Computed values

[r²SCAN on HSE06 geometries] β-Si₃N₄ in P6₃/m, #176, Rh at an interstitial site (Rhᵢ), charge state +2, total spin 1/2, approximate point group Ci (-1): combined contribution of all nitrogen atoms to the net spin magnetisation = 0.22 electrons, combined contribution of all rhodium atoms to the net spin magnetisation = 0.78 electrons, combined contribution of all silicon atoms to the net spin magnetisation = 0.00 electrons